Calculated properties

| Formula | Space group | System | Method | Remark | Result |
|---|---|---|---|---|---|
| As vacancy near the interface of pseudomorphic In₀.₅Al₀.₅As on In₀.₅Ga₀.₅As(001) | - | 0.7 Å into the In0.5Ga0.5As from interface 1, at a site bonded to 1 Al + 1 Ga + 2 In | DFT (r2SCAN) | one site in one model; the same calculation in HSE06 missed its lab check | effective correlation energy U for defect charge q = 0 -0.03 eV; effective correlation energy U for defect charge q = -1 0.43 eV |
| AlOs | #221 | anti-site disordering, long-range order parameter S = 0.75 (S = 1 fully ordered, S = 0 fully random), ferromagnetic starting moments | DFT (PBEsol) | relaxed without spin | mean absolute local magnetic moment 0.01 μ_B; largest absolute magnetic moment on any atom 0.93 μ_B |
| bare MgO(100) | - | reaction MgCl2(CH3CN)2* + 2 H* (on O) → Mg vacancy holding 2 H + MgCl2(CH3CN)2(g) at a top Mg atom (originally bonded to 5 O), 1.41 nm² cell | HSE06-D3(BJ)//r2SCAN+rVV10 | not checked against measurements; a state may be metastable | energy to desorb the etch product 3.00 eV |
| a free-standing (001) film of 6 cation layers cut from monoclinic (P21/c) ZrO2 | - | 2×1 cell, bare, doped with 1 Ca for Zr and 1 O vacancy per 54 Å² cell, dopants in the second cation layer | PBEsol on r2SCAN+rVV10 geometries | the same calculation in r2SCAN+rVV10 missed its lab check; includes a move of the O vacancy to the surface; the doped film is only metastable with the dopants in the middle | Ca segregation energy from the middle of the slab, negative values favourable -0.658 eV per Ca |